crystal & symmetry & system & method & remark & formation energy with Fermi level in mid gap [eV] & most stable charge with Fermi level in mid gap [e] \\
\hline
cubic Y2O3 & Ia-3 & Pt on Y's site, on the 24d site with 6 O neighbours at a mean 2.28 Å, with the pure elements as reservoirs & r2SCAN with HSE06 band edges & not checked against measurements & 9.81 & -1 \\